NiPd2Rh7 (No. 5), +1.6% biaxial strain in the (001) plane
functional: HISS
magnetic moment: 1.19 Bohr magnetons per atom

TaRhCo4 (F-43m)
functional: BLYP
magnetic moment: 0.88 Bohr magnetons per atom

Co4Ni3Pd2Pt (No. 99)
functional: v2-sregTM
magnetic moment: 1.01 Bohr magnetons per atom

C6H14Cl4CoAs2 (P21/c)
functional: rVV10
magnetic moment: 0.11 Bohr magnetons per atom

GdSn (Pm-3m)
functional: GGA-PBEsol
magnetic moment: 3.60 Bohr magnetons per atom

calcite-type BFeO3, -2% uniaxial strain along [0001]
functional: DFT-LDA
magnetic moment: 0.00 Bohr magnetons per atom

Pr3Sn (No. 221)
functional: HSE06 hybrid DFT
magnetic moment: 2.07 Bohr magnetons per atom

FeHf3Ir2 (No. 123), -2.4% biaxial strain in the (001) plane
functional: GGA-PBEsol
remark: doubtful
magnetic moment: 0.13 Bohr magnetons per atom